PBEsol+SOC predicts that YUBi2 [#123] has a net magnetic moment μ of 0.56 μ_B/atom.
DFT-HSE06 gives the (100) surface plane of Pr2O2Te [#139] (film 4.0 angstroms in thickness) a net magnetic moment μ of 0.80 μ_B/atom.
DFT-PBEsol gives the (100) surface plane of Cd4FeOSe4 [#82] (film 9.1 angstroms in thickness) a net magnetic moment μ of 0.40 μ_B/atom.
DFT-HSE06 gives a (101) slab of Ta5W4Zn (~13 Å thick ({510} of the parent cubic lattice), outermost Ta replaced by V) a net magnetic moment μ of 0.13 μ_B/atom.